Calculated properties

Task: estimate the RPBE//rev-vdW-DF2 result for SiH3SiH adsorbed on Si-terminated MnP-type RhSi(011) (axes b < a < c) (remark: the same calculation in rev-vdW-DF2 missed its lab check; some starts fell apart, so it may be short-lived).
Answer: reaction energy of formation from gaseous SiH<sub>4</sub> and gaseous H<sub>2</sub> -0.54 eV